Within DFT-PBEsol, In4PSb3 (Cm, No. 8) (+2.4% biaxial strain in the (010) plane, other dimensions held) is found to have an energy relative to the unstrained cell of 12.17 meV/atom and a mean in-plane stress, positive in tension of 2.406 GPa. ScGa3Al2N6 (Cm, No. 8) (+1.5% uniaxial strain along [100], other dimensions held) was studied in DFT-PBE, where its energy relative to the unstrained cell equals 2.192 meV/atom and its uniaxial stress, positive in tension equals 4.110 GPa. WMoCo6 (P-6m2, No. 187) was studied in RPBE, where its net moment equals 0.2 μB per atom. NbWGeSi3 (Cm) (at 8 GPa) was studied in DFT-r2SCAN, where its lattice constant a equals 8.593 Å, its lattice constant b equals 3.226 Å, its lattice constant c equals 6.464 Å, its density equals 8.658 g/cm³, its mean distance to the nearest neighbour equals 2.610 Å and its shortest distance from Nb to its first shell of neighbours equals 2.643 Å. Within HSE06@PBE, 3C-SiC (F-43m, No. 216) (-1.2% uniaxial strain along [001]) is found to have a theoretical band gap of 2.1 eV. Measurements on unstrained SiC (β, sphalerite, F-43m) find a band gap of 2.3 eV (298 K). Within rVV10, Co2Au3In3 (P3m1, No. 156) (-3% uniaxial strain along [0001]) is found to have a net moment of 0.4 μB per atom. TiSiO4 (Cmmm, No. 65) (-2% biaxial strain in the (001) plane) was studied in DFT-PBE (remark: doubtful), where its static permittivity equals 81. Measurements on Ti0.5Si0.5O2 (alloy) find a static permittivity of 23 (sol-gel film calcined at 600 C, 0.5 kHz to 13 MHz, approximate). Within DFT-PBEsol, AlSi3 (P-6m2, No. 187) (remark: doubtful) is found to have a mean Fermi velocity of 12.43 10⁵ m/s.